Simulation summary

Within r²SCAN+rVV10, interstitial Li in wurtzite CdSe in P63mc is found to have a Bader charge of the Li atom (defect charge +1) of 0.90 e.
A Li-on-Al substitution (LiAl) in cubic Ga₃AlP₄ in P-43m, cubic (atomically ordered alloy) was studied in r2SCAN meta-GGA (remark: this charge state isn't settled), where its Bader charge of the Li atom (defect charge 0) equals 0.86 e.